First-principles data

r²SCAN predicts that omeiite (OsAs2) [Pnnm] has an elastic shear modulus of 134 GPa and an E of 322 GPa. the tool for HSE06 with many-body dispersion gives CaNSr [P3m1] (scheme: MBD-FI, parts: layers) an exfoliation energy (HSE06, no vdW correction) of 62.1 meV Å⁻². r²SCAN predicts that N5TaTi4 [I4/m] has an elastic shear modulus of 195 GPa and an E of 482 GPa. r2SCAN+rVV10 predicts that ThOF2 [P-3c1] has an elastic shear modulus of 70 GPa and an E of 185 GPa. r²SCAN gives Ac2LaN6V2 [I4/mmm] an elastic shear modulus of 78 GPa and an E of 200 GPa. derived from HSE06, and from the study of doping limits (r2SCAN, against HSE06's band edges) predicts that MgP2 [Pna21] has an energy difference between the n-type and p-type doping limits of 2.40 eV. r2SCAN+rVV10 gives PbCdI4 [I41/a] a crystal density of 5.89 g/cm³, a decomposition energy (negative if stable) of 59 meV/atom and an E_coh per atom of 2.37 eV atom⁻¹. r2SCAN+rVV10 predicts that CuHSiSr2 [P63/mmc] has an incompressibility of 35 GPa. r²SCAN gives Cd2OTi2 [P-3m1] a weighted surface energy γ̄ (Wulff shape) of 0.95 J m-2, a percentage area of the main crystallographic form in the equilibrium habit of 33 %, a flatness of the minimum-surface-energy crystal shape of 1.29, a Wulff shape elongation of 1, a particle sphericity from the Wulff construction of 0.88 and a formation energy ΔE_f for a 5 nm crystallite of -0.979 eV atom⁻¹. r²SCAN gives CsGaTa9Te4 [P4/mmm] a computed electronic band gap of 0.00 eV. r²SCAN gives the (100) surface of AlBF6 [Fm-3m] (remark: perhaps lowered by a distortion) a surface energy of 0.27 J m-2. the study of a defect (r2SCAN, against HSE06's band edges) gives a H interstitial defect in Hf3NiS6 [R3] an energy of formation of the defect with the Fermi energy at the gap centre, in the growth limit that favours it of 1.40 eV. HSE06 predicts that As6BaO24Th4 [C2] has a computed minimum direct energy gap of 6.15 eV. G0W0@r2SCAN (with r2SCAN's spin-orbit coupling added) predicts that Ag2Hg2S2Se3Si [Cc] has a smallest direct bandgap in single-shot GW (G₀W₀) with spin–orbit effects of 1.05 eV and a smallest vertical gap minus band gap by single-shot GW including spin-orbit effects of 0.00 eV. r2SCAN+rVV10 gives CsMo2O8Tb(010) surface [Pccm] (remark: 4f levels left out) an electron affinity (semilocal DFT) of 1.31 eV and a semilocal ionization energy of 5.23 eV. r²SCAN gives CGe2V2 [P63/mmc] an average volume per atom of 13.1 Å³ per atom. r²SCAN gives O4PtSr2 [Pbca] a ΔH_f of -2.11 eV atom⁻¹. PBEsol gives interstitial He in Na2GeO3 [Cmc21] a single-atom helium binding energy in the host of -0.48 eV, a relaxation volume Ω_rel of an interstitial helium atom of 3.8 Å³ and a He-induced change in net cell magnetic moment (one atom added) of 0.00 Bohr magnetons. r²SCAN gives NaAlSiSe4 [I-4] an incompressibility of 25 GPa. r2SCAN+rVV10 predicts that H6N4O13 [P-1] has an average volume per atom of 10.7 Å³ per atom. r2SCAN+rVV10 predicts that AgO5TeV [P21/c] has a ΔH_f of -1.59 eV atom⁻¹. HSE06 gives CdSiN2 [Pna21] a computed minimum direct energy gap of 3.34 eV and a computed E_gap with SO coupling of 2.81 eV. PBEsol gives C4CeN2Zr5 [P21/m] a ΔH_f of -1.20 eV atom⁻¹. r2SCAN+rVV10 gives BaZnGeO [P4/nmm] an average volume per atom of 19.7 Å³ per atom. r²SCAN gives C5CrTi4 [I4/m] an average volume per atom of 9.8 Å³ per atom. r²SCAN gives the (13-3) surface of Mg3Zn8SiTe12 [P1] a surface energy of 0.29 J m-2. r²SCAN predicts that Ag3O7Si2Y [P63/m] has an average volume per atom of 13.8 Å³ per atom. PBEsol predicts that C7Ta8Zr3(10-16) surface [P-3m1] has a workfunction of 4.21 eV. r2SCAN+rVV10 predicts that STe(11-20) surface [P3221] has a surface energy of 0.23 J m-2. HSEsol gives AlCu16Sc8Te32Y7 [C2/m] a ΔH_f of -0.98 eV atom⁻¹. r²SCAN gives SiO2 (silicon dioxide) [I41/amd] a hydrogenic donor ionization energy E_D of 97.09 meV, a donor Bohr radius of 8.3 Å and a static dielectric constant for point-charge screening of 8.8. r²SCAN predicts that O3S2Si2 [C2/c] has an average volume per atom of 17.4 Å³ per atom.